Calculated properties

With r2SCAN on PBEsol geometries, we obtain for randomly distributed substitutional I on Ta sites in cubic tantalum (Im-3m, #229) (3.0 per 100 lattice sites) a g(EF), electronic density of states per atom at the Fermi level of 1.1 states/(eV atom).